Calculated properties

compound & symmetry & functional & result \\
\hline
NiTeF2 & No. 166 & r2SCAN+U+rVV10 & solar-weighted absorptance of an optically thick sample 40 %; luminous transmittance of a 10 nm thick film 62 %; hyperbolic window width 2.15 eV; mean imaginary part of the interband dielectric function from 800 to 2500 nm 0.00 \\
SmBrClF & R3m & r2SCAN+rVV10 shifted to the HSE06 gap & long-wavelength refractive index 1.85; optical dielectric constant 3.42; refractive index at 589 nm 1.88; long-wavelength refractive-index anisotropy 0.029; 589 nm birefringence 0.031; Abbe value 36 \\